Calculated properties

Crystal	Case	Functional	Remark	Defect-induced C 1s BE shift in the initial-state approximation (one atom, 0.4 Å from the defect center) [eV]	Defect-induced O 1s BE shift in the initial-state approximation (one atom, 1.4 Å from the defect center) [eV]	Defect-induced C 1s BE shift in the initial-state approximation (one atom, 1.6 Å from the defect center) [eV]	Defect-induced C 1s BE shift in the initial-state approximation (one atom, 1.8 Å from the defect center) [eV]	Defect-induced O 1s BE shift in the initial-state approximation (one atom, 2.4 Å from the defect center) [eV]	Defect-induced Si 2p BE shift in the initial-state approximation (one atom, 2.8 Å from the defect center) [eV]
4H-SiC(112̄0)/SiO₂ interface structure	Si vacancy (charge +1; spin moment 1 μB; 0.7 Å into the 4H-SiC from the interface; nearest its centre are C at 0.4 Å, O at 1.4 Å and C at 1.6 Å) in a stack	PBEsol on HSE06 geometries	atoms' shifts narrowly missed their lab check; one small model of the interface; includes a wider rearrangement of the stack; atoms move off their sites	1.79	1.02	1.23	1.07	0.27	0.47